According to GGA-PBE, Ta2CN (Pmma) has a mean atomic volume of 11 Å3/atom.
At the PET-OMat-S (machine-learned potential) level, Zr2V2GeSi (P4mm) shows a Voigt–Reuss–Hill shear modulus of 52.52 GPa, an E_VRH of 140.8 GPa, a C11 of 178.8 GPa, a C12 of 168.6 GPa, a C13 of 87.02 GPa and a C33 of 282.4 GPa.
According to GGA-PBE, PNbSe4 (Cmmm) has a mean atomic volume of 24 Å3/atom.
According to GGA-PBEsol, Ba3ZrTi2O9 (Cmmm) has a computed smallest direct gap of 2.127 eV.
According to SevenNet-0 (machine-learned potential), Cd3Al2O6 (R3m) has a mean atomic volume of 13 Å3/atom.
At the vdW-DF-C09 level, Sr2TiSnO6 (Fm-3m) (external pressure of 1.5 GPa) shows a mean atomic volume of 13 Å3/atom.
At the r2SCAN+D3(BJ) level, W2Nb2SSe7 (P3m1) shows a mean atomic volume of 21 Å3/atom.
According to PET-OMAD-S (machine-learned potential), AgCuSn (I4mm) has a wavenumber of the lowest-lying optical phonon at the Brillouin zone centre (negative if imaginary) of 92.72 cm⁻¹.
At the PET-OMAD-S (machine-learned potential) level, tungsten dioxide (P4_2/mnm) (keeping the SnO2 lattice) shows a C44 of 61.37 GPa, a Hill-averaged Poisson ratio of 0.360, a polycrystalline longitudinal sound velocity of 5.010 km/s, a polycrystalline transverse sound velocity of 2.344 km/s and a Debye temperature from elastic constants of 341.4 K.
According to HSE, Y4Sc3InN8 (P2/m) has a computed band gap of 1.4 eV.
At the GGA-PBE level, TiAuCu2 (P4/mmm) (-3% equibiaxial strain in (001)) shows a magnetic moment per atom of 0.2 μB per atom.
According to PET-MAD-S 1.6+D3(BJ) (machine-learned potential), Y2ScInN4 (R3m) has a bulk modulus B of 170 GPa.
According to HSE06@PBE, Mo2SeTe3 (P3m1) has a computed band gap of 0.9 eV.
At the PET-MAD-S 1.6 (machine-learned potential) level, In4AsSb3 (Amm2) shows an E_form of -0.3 eV atom⁻¹.
At the PET-MAD-S 1.6 (machine-learned potential) level, inverse spinel magnesium orthostannate (Imma) (+4.5% shear deformation between [010] and [001]) shows a strain energy per atom of 7.547 meV/atom and a shear stress component of 4.664 GPa.
At the GGA-PBE level, ZnMnO2 (C2/m) shows a mean atomic volume of 11 Å3/atom.
According to PBE+D3(BJ), Sn4S7Se (Cm) (under uniaxial strain of -2% in the [001] direction) has a mean atomic volume of 23 Å3/atom.
At the GGA-PBEsol level, cesium hexafluorostannate (Fm-3m) (external pressure of 5 GPa) shows a conduction-band effective mass of 0.70 m0.
At the GGA-PBEsol level, VMoZn6 (P4/mmm) (+2.4% equibiaxial strain in (100)) shows a mean atomic volume of 14 Å3/atom.
According to r2SCAN+D3(BJ), tellurium diiodide (P4_2/mnm) has a computed band gap of 0.9 eV.
At the r²SCAN level, Nb2CoCuSn2 (P3m1) (under uniaxial strain of +4.5% in the [1-100] direction) shows a computed band gap of 0.0 eV.
According to MACE-MPA-0 (machine-learned potential), vacancy-ordered double perovskite cesium hexachlorotitanate has a polycrystalline longitudinal sound velocity of 2.093 km/s, a polycrystalline transverse sound velocity of 1.208 km/s and a Debye temperature from elastic constants of 124.4 K.
At the GGA-PBEsol level, CoNi4Pd5 (P-6m2) (remark: doubtful) shows an E_form of 0.1 eV atom⁻¹.
According to MS2, L10 NiFe (P4/mmm) (remark: doubtful: it includes the strain energy of another functional's geometry) has an E_form of -0.1 eV atom⁻¹.